DFT results

## acac(ads) + NH₃(ads) → Hacac(ads) + NH₂(ads) on Rh(100), Hacac: acetylacetone (enol), acac: acetylacetonate
harmonic transition-state theory on RPBE//rev-vdW-DF2 results
log10 of the forward rate constant in s⁻¹ (200 °C, per site at unit coverages): 2.3
log10 of the forward rate constant in s⁻¹ (300 °C, per site at unit coverages): 3.8
log10 of the forward rate constant in s⁻¹ (400 °C, per site at unit coverages): 4.9
log10 of the backward rate constant in s⁻¹ (300 °C, per site at unit coverages): 5.8

## MoF₆* → MoF₅* + F* on Mo(321) precovered with 10.8 F/nm², surface cell area 1.11 nm²
harmonic transition-state theory on rev-vdW-DF2 results
remark: this method missed its lab check on clean surfaces' barriers; it may split as it lands; may be too fast, as any rise to the separated fragments isn't counted
log10 of the forward rate constant in s⁻¹ (200 °C): 9.9
log10 of the forward rate constant in s⁻¹ (300 °C): 10.3
log10 of the forward rate constant in s⁻¹ (400 °C): 10.6

## reaction Ir(hfac)(CO)2* → Ir(hfac)(CO)* + CO* on Ir(111) precovered with 5.6 CO per nm², 1.61 nm² cell, hfac: hexafluoroacetylacetonate
harmonic transition-state theory on optB88-vdW//rev-vdW-DF2 results
remark: the same calculation in rev-vdW-DF2 missed its lab check on clean surfaces' barriers; may be too fast, as any rise to the separated fragments isn't counted
log10 of the forward rate constant in s⁻¹ (200 °C): 10.4
log10 of the forward rate constant in s⁻¹ (300 °C): 10.8
log10 of the forward rate constant in s⁻¹ (400 °C): 11.1
log10 of the reaction probability per collision from the gas (300 °C, if the layer doesn't block it): 0.0

## the reaction CH3OH* → CH3* + OH* on Ru(0001) precovered with 11.8 O per nm², 1.02 nm² cell
harmonic transition-state theory on rev-vdW-DF2 results
remark: this method missed its lab check on clean surfaces' barriers; the barrier may be too high, as the path starts above the reactants' lowest state
log10 of the forward rate constant in s⁻¹ (200 °C): -9.3
log10 of the forward rate constant in s⁻¹ (300 °C): -5.3
log10 of the forward rate constant in s⁻¹ (400 °C): -2.5
log10 of the backward rate constant in s⁻¹ (300 °C, per site at unit coverages): -1.8
log10 of the reaction probability per collision from the gas (300 °C, if the layer doesn't block it): -16.0